Computed values

RbLi2Bi (R3m) was studied in DFT (PBEsol), where its density equals 3.847 g/cc, its ⟨dNN⟩ equals 2.953 Å, its lattice parameter along the a axis equals 4.882 Å and its ⟨d⟩ from the Bi site to its 6 NNs equals 2.850 Å.